Simulation summary

At the TASK on r²SCAN+rVV10 geometries level, (001)-oriented polar orthorhombic ZrO2 (space group Pca2_1) between short-circuited (110)-oriented molybdenum electrodes (8 cation planes thick, bcc Mo strained to fit the film, abrupt single-domain model, polarization counted from cubic fluorite, with 1/2 N added for each outermost cation at its top interface, polarized away from the top interface) (remark: the same calculation in HSE06 missed its lab check) shows an electron barrier height for polarization directed away from the interface of 1.82 eV, an electron Schottky barrier height with polarization pointing toward the interface of 1.73 eV, a p-type Schottky barrier with polarisation pointing away from the interface of 3.30 eV and a φ_Bp at the interface where P points from the film into the electrode of 3.40 eV.

At the r²SCAN+rVV10 level, wurtzite Zn0.67Mg0.33O(0001) sandwiched between short-circuited Mo-terminated MoN(0001) electrodes (8 cation layers, ordered alloy with the minority cation in zigzag chains, NiAs-structure MoN electrodes strained to the film's in-plane lattice, single domain) (remark: the same calculation in HSE06 missed its lab check; an interface reacted; carriers spilled into the film in r2SCAN+rVV10, so barriers and fields reflect a pinned band edge, not the interface) shows an electron barrier height for polarization directed away from the interface of -0.43 eV, an electron Schottky barrier height with polarization pointing toward the interface of -0.82 eV, a p-type Schottky barrier with polarisation pointing away from the interface of 2.58 eV and a φ_Bp at the interface where P points from the film into the electrode of 2.97 eV.

According to PBEsol with a finer k-mesh on r²SCAN+rVV10 geometries, a shorted capacitor of wurtzite Zn0.67Mg0.33O (0001) between Ni-ended NiAl(001) electrodes (8 cation planes thick, ordered alloy with zigzag chains of the rarer cation, CsCl-type NiAl strained to fit the film, abrupt single-domain model) (remark: the same calculation in HSE06 missed its lab check; a band edge is near the Fermi level in r2SCAN+rVV10, so carriers may spill into the film) has an electron barrier height for polarization directed away from the interface of -0.22 eV, an electron Schottky barrier height with polarization pointing toward the interface of 0.18 eV, a p-type Schottky barrier with polarisation pointing away from the interface of 1.84 eV and a φ_Bp at the interface where P points from the film into the electrode of 1.43 eV.

At the HSE06 band edges on the r²SCAN+rVV10 line-up level, a short-circuited IrAl(110)/wurtzite ZnO(0001)/IrAl(110) capacitor (8-cation-plane slab, IrAl in the CsCl structure epitaxially strained to the slab, atomically abrupt contacts, no domain walls) (remark: this method missed its lab check; the electrode is strained by up to 6.5%; an electrode reconstructed; a band edge is near the Fermi level in r2SCAN+rVV10, so carriers may spill into the film) shows an electron barrier height for polarization directed away from the interface of -0.11 eV, an electron Schottky barrier height with polarization pointing toward the interface of 0.29 eV, a p-type Schottky barrier with polarisation pointing away from the interface of 2.66 eV and a φ_Bp at the interface where P points from the film into the electrode of 2.26 eV.